formula, space group, system, method, remark, result
GeSi5C6, P-4m2, -, DFT-HSE06, -, "calculated direct gap Eg,dir 2.253 eV"
BeHgZn2Se4, R3m, +2% uniaxial strain along [0001], DFT-HSE06, -, "calculated direct gap Eg,dir 1.188 eV"
Ag2HgSiO4, I-4, -, DFT-HSE06, doubtful, "calculated direct gap Eg,dir 1.656 eV"
CsRbLa2O4, P-6m2, -3% uniaxial strain along [1-100], DD-RSH-CAM, -, "calculated direct gap Eg,dir 5.561 eV; median energy of optical transitions 11.58 eV"